We ran PBEsol on N5Nb2Ta2V [P-6m2, no. 187] (+3% biaxial strain in the (0001) plane, other dimensions held) and found that its density of states within about 0.2 eV of the Fermi level is 0.133 states/eV per atom, its energy relative to the unstrained cell is 44.33 meV/atom and its mean in-plane stress, positive in tension is 21.84 GPa.